{"compound": "TlSe-type TlInS2", "space_group": "I4/mcm", "system": "temperature: 600, bands: hse06, carriers: electrons, doping: 19", "method": "AMSET without the carriers' screening of phonons (r2SCAN's bands fitted to HSE06's, with spin-orbit coupling)", "Seebeck coefficient calculated with AMSET at 600 K and an electron concentration of 10¹⁹ cm⁻³ [μV/K]": -297, "AMSET-calculated power factor (PF) at 600 K, maximised over electron concentration [μW/(cm K²)]": 3.4, "peak n-type thermoelectric power factor S²σ at 600 K along the most favorable axis, from AMSET [μW/(cm K²)]": 7.4, "n-type power factor anisotropy at 600 K (AMSET, best-axis peak over worst-axis value at the same doping)": 4.7, "peak dimensionless figure of merit for electron carriers at 600 K with an assumed phonon thermal conductivity κ_ph": 0.15}